Computed values

compound; symmetry; case; theory; remark; result
BiSbTe3; -; neutral Bi vacancy in a sheet, 20-atom cell; HSEsol; -; "calculated largest energy gap near the Fermi level 0.935 eV; calculated gap between the highest occupied and lowest unoccupied levels 0.000 eV"
LiCuO; C2/m, #12; neutral vacancy on the O sublattice (next to 3 Cu and 1 Li), 24-atom cell; DFT-PBE; -; "mean radial displacement of the defect's first coordination shell (positive outward) -0.191 Å; greatest distance moved by any host atom 0.392 Å"
CdGeCl6; R3; -; SevenNet-l3i5+D3(BJ) (machine-learned potential); -; lowest optical phonon frequency at Γ (imaginary shown as negative) 48.16 cm⁻¹
Mn2FeCo2Ni7; Pm, #6; -; DFT-PBEsol; -; formation energy per atom -0.05 eV atom⁻¹
GeSi3; P2/m; neutral Si interstitial, 32-atom cell; DFT-PBE; -; greatest distance moved by any host atom 1.431 Å
Ga3AlP2As2; Cm; (010) surface, 6.0 Å film; DFT-PBE; -; CBM depth below vacuum 4.86 eV
AgSn2; I4/mmm; (110) surface, 6.8 Å film; DFT-PBE; -; surface energy 0.46 J/m^2
W2MoCrN4; P3m1, #156; neutral Cr-on-Mo antisite defect, 32-atom cell, from the pure elements; DFT-PBE; doubtful; formation enthalpy -0.06 eV
WTaSeTe3; P3m1; In substituting for W, 1 in 4; DFT (LDA); -; average DOS within approximately ±0.4 eV of the Fermi level 0.664 states/eV per atom
ZrTiSi4; Amm2, #38; Sb atom occupying a Si lattice site (site 4 of 4), 1 in 20; DFT-PBEsol; -; energy of substitution 1.23 eV
germanium nitride; I-43d, #220; neutral vacancy on the Ge sublattice, 28-atom cell; DFT-PBEsol; -; net magnetic moment of the simulation cell (spin only) 4 μB
IrCoCu2Al4; Cmm2, #35; Fe atom occupying a Cu lattice site, 1 in 8; PET-OMat-S (machine-learned potential); -; energy of substitution 0.75 eV
Mg2SSe; R-3m, #166; As atom occupying a S lattice site, 1 in 8; DFT-PBEsol; -; "lattice parameter a 3.775 Å; unit cell dimension c 36.91 Å; ⟨d⟩ from the doped site to its 6 NNs 2.671 Å; volume change per atom 1.166 %"
ZrAsBr; P3m1, #156; nanosheet, 2 layers; DFT (LDA); -; calculated band-gap energy 0.99 eV
Cu2InAlO4; R-3m, #166; (11-20)-oriented surface, 6.1 Å film; SevenNet-0 (machine-learned potential); -; surface energy 0.60 J/m^2
HfTiSi2; Pmc2_1, #26; (010)-oriented surface, 10.3 Å film; RPBE; doubtful: it includes the strain energy of another functional's geometry; surface energy 2.26 J/m^2
Ca4BiAs; I4mm; P substituting for As, 1 in 5; DFT-PBEsol; -; energy of substitution 0.22 eV
C15 HfV2; -; neutral Hf-on-vanadium antisite defect, 24-atom cell, V-rich; DFT (r2SCAN); -; formation enthalpy 0.39 eV
Tl3ClBr2; P-6m2, #187; neutral native Tl interstitial, under -2.4% of biaxial strain in the (0001) plane (on the ordered crystal's own axes), 24-atom cell; DFT-PBE; -; greatest distance moved by any host atom 0.862 Å
w-BN; P63mc; neutral Li interstitial, under +1.5% of biaxial strain in the (0001) plane, 48-atom cell, B-rich; DFT (LDA); doubtful: it includes the strain energy of another functional's geometry; formation enthalpy 6.59 eV
InAl5N6; R3; neutral Al vacancy (site 1 of 3), 24-atom cell, from the pure elements; DFT (r2SCAN); -; formation enthalpy 9.12 eV
GaAlN2; P3m1, #156; neutral vacancy on the N sublattice (next to 1 Al and 3 Ga), 32-atom cell; DFT-PBEsol; -; "mean radial displacement of the defect's first coordination shell (positive outward) -0.064 Å; greatest distance moved by any host atom 0.083 Å"
alpha-rhombohedral boron; -; neutral vacancy (7-fold site), 48-atom cell, from the pure elements; MS2; doubtful: it includes the strain energy of another functional's geometry; formation enthalpy 3.37 eV
Ga2SeS; P-3m1, #164; nanosheet, 1 layer; HSE06@PBE; doubtful; VBM depth below vacuum 6.43 eV